- amorphous In-Ga-Zn oxide (In:Ga:Zn = 4:1:1), 48 In atoms, defect-free, quenched sample 6: r2SCAN (remark: not checked against measurements; a learned potential made the glass) site-averaged In 1s binding energy shift ΔE_B neglecting final-state effects for the 18 atoms with a first coordination shell of 5 O, relative to the overall In average 0.15 eV, site-averaged In 1s binding energy shift ΔE_B neglecting final-state effects for the 27 atoms with a first coordination shell of 6 O, relative to the overall In average -0.12 eV